Calculated properties

RPBE//rev-vdW-DF2 gives the reaction SiCl4* → SiCl3* + Cl* on Ni-terminated δ-Ni2Si(100) (axes b < a < c) precovered with 3.8 SiCl per nm² (1.05 nm² cell) (remark: the saddle is mainly another motion than the bond's breaking) a reverse activation barrier from the separately adsorbed products of 1.45 eV.
rev-vdW-DF2 predicts that H loss from adsorbed Si3H8 to give SiH3SiHSiH3* and H* on the Co/Si termination of CoSi(100) after preadsorption of 8.5 Cl atoms nm⁻² (lateral cell area: 1.17 nm²) (remark: this method missed its lab check on clean surfaces' barriers; the surface itself rearranges; the layer rearranges into a higher form than its reference, and a lower one may exist; the barrier may be too low, as DFT didn't follow the whole path) has a reverse activation barrier from the separately adsorbed products of 1.11 eV and an apparent activation energy relative to the gas-phase reactant of 0.96 eV.
rev-vdW-DF2 predicts that the surface step AlH(CH3)2(ads) → AlH(CH3)(ads) + CH3(ads) on Al/Ir-terminated IrAl(110) with a preadsorbed Cl coverage of 7.8 nm⁻² (lateral cell area: 1.02 nm²) (remark: this method missed its lab check on clean surfaces' barriers; the layer rearranges into a higher form than its reference, and a lower one may exist; the saddle has no imaginary mode on a rigid slab; the surface itself rearranges; the barrier may be too low, as DFT didn't follow the whole path) has a reverse activation barrier from the separately adsorbed products of 1.07 eV.
r2SCAN+rVV10//rev-vdW-DF2 predicts that CH3CHCH2* scission to CH2CHCH2* + H* on Si-terminated PtSi (011) (axis convention b < a < c) precovered by 15.8 Si nm⁻² (lateral cell area: 1.58 nm²) (remark: the same calculation in rev-vdW-DF2 missed its lab check on clean surfaces' barriers; the surface itself rearranges; the layer rearranges into a lower form than its reference; an adsorbed state may be short-lived; the barrier may be too high, as the path starts above the reactants' lowest state; the search may have missed a lower arrangement of the layer) has a reverse activation barrier from the separately adsorbed products of 1.91 eV.
RPBE//rev-vdW-DF2 gives the Si2H6* → SiH3SiH2* + H* step on the (211) facet of Rh precovered with 1.7 hfac per nm² (1.78 nm² cell, hfac: hexafluoroacetylacetonate) (remark: the layer rearranges into a higher form than its reference, and a lower one may exist; an adsorbate has partly split; an adsorbed state may be short-lived; the layer has a lower arrangement that the search missed; the search may have missed a lower arrangement of the layer; the saddle is mainly another motion than the bond's breaking) a reverse activation barrier from the separately adsorbed products of 2.94 eV.
rev-vdW-DF2 predicts that the surface step SiH3CH3(ads) → CH3(ads) + SiH3(ads) on Ni/Si-terminated NiSi(111) with a preadsorbed Cl coverage of 6.9 nm⁻² (lateral cell area: 1.16 nm²) (remark: this method missed its lab check on clean surfaces' barriers; the layer rearranges into a higher form than its reference, and a lower one may exist; the barrier may be too high, as the path starts above the reactants' lowest state; the saddle has no imaginary mode on a rigid slab) has a reverse activation barrier from the separately adsorbed products of 2.03 eV.
RPBE//rev-vdW-DF2 predicts that the reaction Ta((CH3)3CN)* → Ta* + (CH3)3CN* on Al-terminated Al3Ta(110) precovered with 17.2 Al per nm² (lateral cell area: 1.4 nm²) (remark: the surface itself rearranges; an adsorbed state may be short-lived; the barrier may be far too high, as the path may not begin at the reactant's lowest pose; a lower path, on which other bonds change too, may exist; only an estimate, as no saddle converged) has a reverse activation barrier from the separately adsorbed products of 1.80 eV.
RPBE//rev-vdW-DF2 predicts that Ir(CH2CHCH2)* scission to Ir(CH2CHCH)* + H* on Si-terminated IrSi (011) (axis convention b < a < c) precovered by 15.3 Si nm⁻² (lateral cell area: 1.57 nm²) (remark: the surface itself rearranges; the layer is metastable) has a reverse activation barrier from the separately adsorbed products of 2.10 eV.